Crystal & Symmetry & System & Functional & Work function [eV] \\
\hline
CrAl3 & I4/mmm & (213) surface & r²SCAN & 4.26 \\
MnTa4S8 & P63/mmc & (0001) surface & r²SCAN & 4.27 \\
W$_{2}$VTi(110) surface & Fm$\bar{3}$m & - & r²SCAN & 4.79 \\
Pd$_{4}$Ca$_{2}$Ge$_{3}$(130) surface & Cmce & - & r²SCAN & 3.60 \\